DFT results

formula	functional	remark	fragmentation energy at 0 K [eV]
gas-phase dissociation NiCp(OH)⁻ → NiCp + OH⁻	ωB97M-V//ωB97X-D3(BJ)	not checked against measurements; the double hybrid and the other functionals disagree	3.30
anion dissociation (SiFCl⁻ → SiF + Cl⁻, gas phase)	ωB97M-V//ωB97X-D3(BJ)	not checked against measurements	1.82
the gas-phase dissociation GaEt3⁺ → GaEt2 + C2H5⁺	ωB97M-V//ωB97X-D3(BJ)	not checked against measurements	3.04
gas-phase H atom loss from LaH⁺ to form La⁺	ωB97M-V//ωB97X-D3(BJ)	not checked against measurements; an atom's spin-orbit lowering may be too small	2.71
the gas-phase dissociation LaOCl⁻ → LaO⁻ + Cl	ωB97M-V//ωB97X-D3(BJ)	not checked against measurements	4.91
gas-phase H atom loss from SiH⁺ to form Si⁺	ωB97M-V//ωB97X-D3(BJ)	not checked against measurements	3.26
the gas-phase dissociation W(N2)⁺ → W + N2⁺	ωB97M-V//ωB97X-D3(BJ)	not checked against measurements; unsure, as CCSD(T) disagrees; includes a large, rough spin-orbit shift; a ground state's spin is unsure	9.60
InCl(OH)2⁺ → Cl⁺ + In(OH)2 in the gas phase	ωB97M-V//ωB97X-D3(BJ)	not checked against measurements	6.34